r2SCAN run on V_O–H complex near the Si(001)/Si4O5N2 interface, 4.7 Å into the a-Si4O5N2 from interface 1 (remark: one site in one model; the same calculation in HSE06 missed its lab check) finished: (+1/0) charge transition level above the Si VBM = 0.13 eV